formula & space group & method & formation energy [eV per atom] \\
\hline
Na$_3$Cr$_3$VO$_8$ & #5 & r2SCAN+U & -2.31 \\
Y$_2$NiIrSi$_4$ & #38 & r2SCAN & -0.93 \\